Compound	Space group	Case	Theory	Electronic density of states near the Fermi level (within about 0.4 eV) [states/eV per atom]
VSi5C6	P-4m2	at p = 5 GPa	revTPSS	0.171